Simulation summary

Q: What does WC give for Ga3As2Sb (P3m1)?
A: The formation enthalpy is -0.22 eV/atom.